First-principles data

Calculations on a nearest-neighbor Ge_Y–Si_Y pair in C-type yttrium oxide (charge state +2, at the Y site coordinated by 6 O at 2.25–2.33 Å) with DFT-r2SCAN yield an Y Bader charge (one atom, 5.4 Å from the defect center) of 2.21 e.
Calculations on cleavage through a sheet of Ag on Cu sites in the (100) plane of copper (Cu) (Fm3̄m) (Γ_Ag = 3.92 nm⁻² (1 per 4 primitive 2D cells), cell charge q = 0, cleaved between atomic planes spaced by 1.79 Å) with DFT-r2SCAN yield an unrelaxed E_sep (opening δ = 0.25 Å) of 0.232 J m-2, an unrelaxed E_sep (opening δ = 0.45 Å) of 0.614 J m-2, an unrelaxed E_sep (opening δ = 0.56 Å) of 0.848 J m-2, an unrelaxed E_sep (opening δ = 0.65 Å) of 1.039 J m-2, an unrelaxed E_sep (opening δ = 0.9 Å) of 1.539 J m-2 and an unrelaxed E_sep (opening δ = 1.4 Å) of 2.285 J m-2.
With harmonic transition-state theory on rev-vdW-DF2, we obtain for Zn(C₂H₅)₂(a) → Zn(C₂H₅)(a) + C₂H₅(a) on bromine-precovered molybdenum (110) at 5.3 Br nm⁻² (lateral cell area: 1.12 nm²) (remark: this method missed its lab check on clean surfaces' barriers; the layer rearranges into a higher form than its reference, and a lower one may exist; may be too fast, as any rise to the separated fragments isn't counted) a 200 °C forward rate constant, log10(k/s⁻¹) of 12.0, a 300 °C forward rate constant, log10(k/s⁻¹) of 12.1, a 400 °C forward rate constant, log10(k/s⁻¹) of 12.3 and a log10 of the unblocked reaction probability per gas-surface encounter at 300 °C (no blocking by the layer) of 0.0.
With DFT-r2SCAN, we obtain for the (110) surface of titanium dioxide (TiO₂) (I4₁/amd) (anatase structure, 16.0 Å slab, relaxed in the 1×1 cell, cut between atomic planes 1.34 Å apart, with Ti and O outermost on both sides, for the O atom 0.04 Å below the outermost atom) (remark: may depend on the slab's thickness; the clean faces are a reconstruction, which may need heat to form) an outward relaxation relative to the bulk-terminated position of -0.16 Å, an in-plane displacement from the bulk position of 1.39 Å, a net Bader charge of -1.02 e and a minimum O-Ti distance of 1.799 Å.
Calculations on Lu on Hf's site next to Lu on Hf's site in monoclinic HfO2 (P21/c) (charge -1, spin 1/2, about C1 symmetry) with r2SCAN on HSE06 geometries (remark: this charge is never the stable one) yield a net unpaired spin on all hafnium atoms combined of -0.03 electrons, a net unpaired spin on all lutetium atoms combined of 0.01 electrons and a net unpaired spin on all oxygen atoms combined of 1.01 electrons.
With LAK on r2SCAN geometries, we obtain for an O atom (bonded to 4 In at 2.12 to 2.30 Å) (the lower in coupling of 2 such) in In-Ga-Zn oxide (amorphous, 10:1:1 metal atomic ratio) (non-defective cell, melt-quench realization 7) (remark: such values missed their lab check; a learned potential made the glass) a ¹⁷O quadrupolar coupling constant C_Q of -2.54 MHz.
With rev-vdW-DF2//r2SCAN+rVV10, we obtain for initially bare α-Al2O3(1-102), after replacing 0.8 O per nm² by S (1.22 nm² cell) a modification-induced vacuum level shift, measured against the potential deep inside the slab of 0.36 eV.
Calculations on the reaction O-H* + O-SiH2Me* → (O)2SiHMe* + H2 (later ligand exchange; following O-H* + SiH3Me → O-SiH2Me* + H2; the grafted Si is bonded to one O of the surface) on amorphous SiO₂ with a surface OH concentration of 4.1 per nm² (lateral cell area of 1.45 nm²) with r2SCAN+rVV10 (remark: one patch of a glass that a learned potential made) yield a Bader charge of the reacting Si atom at the transition state of 3.05 e.
Calculations on MoBr₄ adsorbed on I-precovered (5.9 nm⁻²) Si-terminated Mo₃Si(110) (lateral cell area: 1.35 nm²) with rev-vdW-DF2 (remark: an adsorbed state may be short-lived) yield a net charge of the adsorbed species by Bader analysis of -0.03 e, a work function shift upon adsorption of 0.01 eV and a highest-frequency harmonic mode of the adsorbate of 311 cm-1.
With r2SCAN+rVV10, we obtain for N-substituted o-HfO₂ (Pca2₁, polar) with N on 3.12% of anion sites and compensating vacancies on 1.56% of O sites ((001) film, -2% biaxial strain, Hf₃₂O₆₁N₂ supercell, uniform polarization reversal via the tetragonal phase) an average anion displacement during polarization switching, measured against the cations of 0.562 Å and a mean effective charge of an anion over its switching displacement of -2.03 e.
With RPBE//rev-vdW-DF2, we obtain for the elementary step CH₃CHCHN(CH₃)CH₃* → N(CH₃)₂* + CH₃CHCH* over (Ni,Si)-terminated NiSi(010) indexed with b < a < c (remark: not checked against measurements) a ΔE_rxn (species adsorbed separately) of -0.53 eV.
Calculations on the ligand transfer O* + Hacnac → O-H* + acnac* (acnac = 4-iminopent-2-en-2-olate), which hands acnac to a top Sn atom (originally bonded to 5 O) on clean SnO₂(110) (rutile) (A = 1.29 nm² per surface cell) with transition-state theory on r2SCAN+rVV10 (remark: not checked against measurements; sensitive to the slab's thickness) yield a log10 of the rate constant (s⁻¹) from the adsorbed state at 150 °C of 10.7, a log10 of the rate constant (s⁻¹) from the adsorbed state at 250 °C of 11.1 and a log10 of the rate constant (s⁻¹) from the adsorbed state at 350 °C of 11.3.
Calculations on an F atom (bonded to W, and to Al of the surface; accepting an H bond from N) of intact adsorbed WF6 on AlN(10-10), with one OH on each top Al and one H on each top N (coverage 1.08 per nm²) with r2SCAN on r2SCAN+rVV10 geometries (remark: the surface is metastable, as it has a lower form; partly dissociated, with a bond stretched by over 18%; at best metastable, as a reacted form is lower; a bond of the surface opens) yield a Bader effective charge of fluorine in the ground state of -0.82 e, a final-state Bader charge of F, including the core-hole charge of -0.07 e and a ΔN_Bader of the adsorbate (core-hole state minus ground state, overestimates charge transfer) of 0.11.
Calculations on the reaction Si(SiH₃)₂(OH)-SiH₃ + OH⁻ (Si-Si cleavage, aqueous, Si cluster model) (without additional explicit water molecules, etchant 1 mol L⁻¹, associative route) with ωB97M-V/SMD//B3LYP-D4 (remark: this method missed its lab check; the change with temperature is unreliable; with so few waters the barrier may be far off) yield a Gibbs free energy barrier at 80 °C (largest rise from the reactants or any preceding minimum) of 59.3 kJ/mol and a log10 of the pseudo-first-order Eyring rate constant per bond in s⁻¹ at 80 °C and 1 mol/L etchant of 4.1.
With r2SCAN on HSE06 geometries, we obtain for In on Ga's site next to Zn on Ga's site in beta-Ga2O3 (C2/m) (charge 0, spin 1/2, on the Ga site with 4 O at a mean 1.84 Å and the Ga site with 6 O at a mean 2.00 Å, about Cs symmetry, nucleus: O with 2 Ga at 1.80 to 1.88 Å and 1 Zn at 1.88 Å, 2.98 Å from the atom with the most spin, mean of 2 alike) an electric quadrupole interaction constant eQV_zz/h of O-17 of 6.24 MHz and a site spin magnetisation (Voronoi-cell integration) of 0.038 electrons.
With HSE06 on r2SCAN geometries, we obtain for a Zn atom (neighbours O at 1.95, 2.02 and 2.05 Å; H at 1.62 Å; nearest metal Zn at 3.09 Å; 1.62 Å from the defect) at two interstitial H from a split H2 (charge 0; as one H on metal and a hydroxyl; the metals nearest to either H are Zn at 1.6 Å, Zn at 2.4 Å, Zn at 2.5 Å, In at 2.6 Å and In at 2.7 Å) in indium zinc oxide (amorphous, 1 In per 5 Zn) (remark: such values missed their lab check; a learned potential made the glass; includes a lasting rearrangement of the glass) an electric quadrupole interaction constant C_Q(⁶⁷Zn) of -24.4 MHz and a η_Q of 0.82.